| compound | case | functional | remark | result |
|---|---|---|---|---|
| gaseous TiCp2 | name: bis(cyclopentadienyl)titanium | binary-encounter-Bethe (BEB) theory on G0W0 levels//ωB97X-D3(BJ) | not checked against measurements | total electron ionization (EI) cross-section maximum 29.2 Å²; electron impact energy at maximum σ_ion 71 eV |
| gaseous InMe2(vinyl) | name: dimethyl(vinyl)indium | binary-encounter-Bethe (BEB) theory on Hartree-Fock orbitals with an ωB97M-V threshold | this method missed its lab check | total electron ionization (EI) cross-section maximum 15.2 Å² |
| gaseous Ni(CO)2(py) | name: dicarbonyl(pyridine)nickel | binary-encounter-Bethe (BEB) theory on G0W0 levels//ωB97X-D3(BJ) | not checked against measurements | total electron ionization (EI) cross-section maximum 24.2 Å²; electron impact energy at maximum σ_ion 88 eV |
| gaseous SiBr(OMe)2 | name: bromodimethoxosilicon | binary-encounter-Bethe (BEB) theory on G0W0 levels//ωB97X-D3(BJ) | this method missed its lab check | total electron ionization (EI) cross-section maximum 16.5 Å² |
| gaseous InMe(NH2) | name: amido(methyl)indium | binary-encounter-Bethe (BEB) theory on Hartree-Fock orbitals with an ωB97M-V threshold | this method missed its lab check | total electron ionization (EI) cross-section maximum 10.0 Å² |
| gaseous WH4 | name: tungsten tetrahydride | binary-encounter-Bethe (BEB) theory on G0W0 levels//ωB97X-D3(BJ) | not checked against measurements | total electron ionization (EI) cross-section maximum 7.99 Å²; electron impact energy at maximum σ_ion 62 eV |
| gaseous Al(GeH3)Cl2 | name: dichloro(germyl)aluminium | binary-encounter-Bethe (BEB) theory on Hartree-Fock orbitals with an ωB97M-V threshold | this method missed its lab check | total electron ionization (EI) cross-section maximum 13.2 Å² |
| gaseous SnH3(NHMe) | name: trihydrido(methylamido)tin | binary-encounter-Bethe (BEB) theory on Hartree-Fock orbitals with an ωB97M-V threshold | this method missed its lab check | total electron ionization (EI) cross-section maximum 10.4 Å² |
| gaseous Al(CF3)Cl2 | name: dichloro(trifluoromethyl)aluminium | binary-encounter-Bethe (BEB) theory on G0W0 levels//ωB97X-D3(BJ) | this method missed its lab check | total electron ionization (EI) cross-section maximum 13.5 Å² |
| gaseous SiH3Et | name: ethylsilane | binary-encounter-Bethe (BEB) theory on Hartree-Fock orbitals with an ωB97M-V threshold | this method missed its lab check | total electron ionization (EI) cross-section maximum 9.83 Å² |
| gaseous InH(OH)2 | name: hydridodihydroxoindium | binary-encounter-Bethe (BEB) theory on Hartree-Fock orbitals with an ωB97M-V threshold | this method missed its lab check | total electron ionization (EI) cross-section maximum 7.79 Å² |
| gaseous Ru(CO)2(tBu-dad) | name: dicarbonyl(1,4-di-tert-butyl-1,4-diazabutadiene)ruthenium | binary-encounter-Bethe (BEB) theory on G0W0 levels//ωB97X-D3(BJ) | not checked against measurements; a ground state's spin is unsure | total electron ionization (EI) cross-section maximum 45.6 Å²; electron impact energy at maximum σ_ion 76 eV |
| gaseous CaCl | name: calcium monochloride | binary-encounter-Bethe (BEB) theory on G0W0 levels//ωB97X-D3(BJ) | this method missed its lab check | total electron ionization (EI) cross-section maximum 8.64 Å² |
| gaseous GeH2(CF3) | name: dihydrido(trifluoromethyl)germanium | binary-encounter-Bethe (BEB) theory on G0W0 levels//ωB97X-D3(BJ) | this method missed its lab check | total electron ionization (EI) cross-section maximum 8.96 Å² |
| gaseous AgCl(CNMe) | name: chloro(methyl isocyanide)silver | binary-encounter-Bethe (BEB) theory on G0W0 levels//ωB97X-D3(BJ) | not checked against measurements | total electron ionization (EI) cross-section maximum 16.2 Å²; electron impact energy at maximum σ_ion 76 eV |
| gaseous WH6 | name: tungsten hexahydride | binary-encounter-Bethe (BEB) theory on G0W0 levels//ωB97X-D3(BJ) | not checked against measurements | total electron ionization (EI) cross-section maximum 8.83 Å²; electron impact energy at maximum σ_ion 63 eV |